First-principles data

HSE06 predicts that a substitutional silicon defect (Si_C) near the SiO2-on-SiC interface (4H polytype, (1-100) plane) (4H-SiC region, 5.6 Å from interface no. 1, 4 Si in the site's first coordination shell) (remark: one site in one model; this method missed its lab check) has an effective correlation energy U_eff at charge state +1 of 0.49 eV. r2SCAN gives missing O atom near the interface of a HfSiO4 film on Si(001) (in amorphous HfSiO4, 0.8 Å from interface 1 with the upper Si(001) face, site coordinated by 2 Si) (remark: one site in one model; a nearby site is lower; a lower state of another sort isn't counted; a lower structure may be missing; the same calculation in HSE06 missed its lab check) an effective correlation energy U_eff at charge state +1 of -0.67 eV. TASK predicts that a vacant N site near the interface of Si3N4 on both polar faces of Al0.25Ga0.75N (distance into Al0.25Ga0.75N from interface 1 of 3.9 Å, interface 1 being the metal-polar (0001) face of Al0.25Ga0.75N against Si3N4, neighbours 4 Ga) (remark: one site in one model; the same calculation in HSE06 missed its lab check) has an effective correlation energy U_eff at charge state +2 of -0.18 eV, an effective correlation energy U_eff at charge state +1 of 2.56 eV and an effective correlation energy U_eff at charge state 0 of 0.29 eV. HSE06 gives a near-interfacial In vacancy in the Al2O3/In0.5Ga0.5As(001) heterostructure (As-terminated substrate) (interface 2 (lower, As-terminated In0.5Ga0.5As (001) vs Al2O3), 5.4 Å into In0.5Ga0.5As, site with 4 As bonds) (remark: one site in one model; the defect moves or rebonds away from this site; this method missed its lab check) an effective correlation energy U_eff at charge state +2 of -0.08 eV, an effective correlation energy U_eff at charge state +1 of 0.53 eV and an effective correlation energy U_eff at charge state 0 of -0.40 eV. HISS gives V_Ga near the SiO2/Al0.25Ga0.75N interface on the polar faces of Al0.25Ga0.75N (1.2 Å into Al0.25Ga0.75N from interface 2, N-polarity (000-1) face of Al0.25Ga0.75N touching SiO2, 4 bonds to N) (remark: one site in one model; the defect moves or rebonds away from this site; includes a wider rearrangement of the stack; not converged with the cell's size; the same calculation in HSE06 missed its lab check) an effective correlation energy U_eff at charge state +3 of 0.62 eV, an effective correlation energy U_eff at charge state +2 of 1.01 eV, an effective correlation energy U_eff at charge state 0 of -0.25 eV and an effective correlation energy U_eff at charge state -1 of 0.02 eV. TASK predicts that interstitial-type O defect near the boundary of non-crystalline HfO2 on non-crystalline SiO2 (d = 4.0 Å from interface 1 into a-SiO2, bonding: 2 O (q = +2), 3 Hf (q = -2)) (remark: one site in one model; the defect moves or rebonds away from this site; not converged with the cell's size; its depth differs with its charge; the same calculation in HSE06 missed its lab check) has an effective correlation energy U_eff at charge state -1 of -0.61 eV. TASK predicts that Zn_Hf near the a-HfO2/a-InGaZn4O7 interface (z = 1.1 Å into a-HfO2 (z = 0 at interface 2), bonding neighbors: 6 O) (remark: one site in one model; involves a charge at which the stack's own anions bond to each other; not converged with the cell's size; the same calculation in HSE06 missed its lab check) has an effective correlation energy U_eff at charge state -1 of 0.07 eV. HSE06 predicts that a vacant O site near the interface of the Hf0.5Zr0.5O2/SiO2 stack on the (001) face of Si (1.1 Å into the amorphous Hf0.5Zr0.5O2 from interface 2, the first interface of SiO2 with Hf0.5Zr0.5O2, at a site bonded to 1 Hf + 2 Zr) (remark: one site in one model; not converged with the cell's size; a lower structure may be missing; this method missed its lab check) has an effective correlation energy U_eff at charge state +1 of 0.00 eV. TASK predicts that an O vacancy near the interface of a-Al2O3 on ML MoS2 (z = 6.3 Å into a-Al2O3 (z = 0 at interface 2), bonding neighbors: 3 Al) (remark: one site in one model; includes a wider rearrangement of the stack; not converged with the cell's size; an unsure charge correction; a lower structure may be missing; the same calculation in HSE06 missed its lab check) has an effective correlation energy U_eff at charge state +1 of -1.95 eV. TASK predicts that a regular N atom (as a self-trapping site) near the interface of SiO2 on Si3N4 (3.1 Å into the amorphous Si3N4 from interface 1, at a site bonded to 3 Si) (remark: one site in one model; the same calculation in HSE06 missed its lab check) has an effective correlation energy U_eff at charge state -1 of 0.85 eV. r2SCAN predicts that an O interstitial near the Al2O3/Al0.25Ga0.75N(0001) interface (5.9 Å into the Al0.25Ga0.75N from interface 1, the Ga face, (0001), of Al0.25Ga0.75N against Al2O3, bonded to 1 Al + 3 Ga at charge +2, bonded to 1 Al + 2 Ga at charge -2) (remark: one site in one model; its depth differs with its charge; the same calculation in HSE06 missed its lab check) has an effective correlation energy U_eff at charge state -1 of -0.78 eV. HSE06 predicts that N on O's site near the interface of amorphous HfO2 on amorphous In3GaZn2O8 (6.4 Å into the amorphous In3GaZn2O8 from interface 1, at a site bonded to 1 Ga + 2 In + 1 Zn) (remark: one site in one model; includes a wider rearrangement of the stack; this method missed its lab check) has an effective correlation energy U_eff at charge state +2 of 1.27 eV, an effective correlation energy U_eff at charge state +1 of -0.95 eV and an effective correlation energy U_eff at charge state 0 of 0.27 eV. r2SCAN gives N_O near the a-Al2O3/a-In3GaZn2O8 interface (z = 5.3 Å into a-Al2O3 (z = 0 at interface 1), bonding neighbors: 4 Al) (remark: one site in one model; the same calculation in HSE06 missed its lab check) an effective correlation energy U_eff at charge state 0 of 0.77 eV. TASK predicts that Zn on Hf's site near the interface of amorphous HfO2 on amorphous InGa3Zn2O8 (1.7 Å into the amorphous HfO2 from interface 1, at a site bonded to 6 O) (remark: one site in one model; involves a charge at which the stack's own anions bond to each other; not converged with the cell's size; the same calculation in HSE06 missed its lab check) has an effective correlation energy U_eff at charge state -1 of -0.75 eV. HISS gives the N_O substitutional defect near the SiO2/GaN interface, polar-face model (5.8 Å inside the a-SiO2 layer, measured from interface 1 with the Ga-face (0001) of GaN, site bonded to 2 Si atoms) (remark: one site in one model; the same calculation in HSE06 missed its lab check) an effective correlation energy U_eff at charge state 0 of 2.37 eV.